Compound; Case; Functional; Remark; ΔV at s = 0.31 Å (vacuum above minus vacuum below) [V]; ΔV at s = 0.62 Å (vacuum above minus vacuum below) [V]; ΔV at s = 0.95 Å (vacuum above minus vacuum below) [V]; ΔV at s = 1.28 Å (vacuum above minus vacuum below) [V]; ΔV at s = 1.59 Å (vacuum above minus vacuum below) [V]; ΔV at s = 1.96 Å (vacuum above minus vacuum below) [V]
Ga2S3 monolayer in the α-In2Se3 structural family; at +4% biaxial strain, uniform polarization reversal at fixed lattice, starting with the fourfold metal below and sixfold above, s is the path length over all atoms; r2SCAN+rVV10; not checked against measurements; -1.41; -1.25; -0.99; -0.71; -0.47; -0.21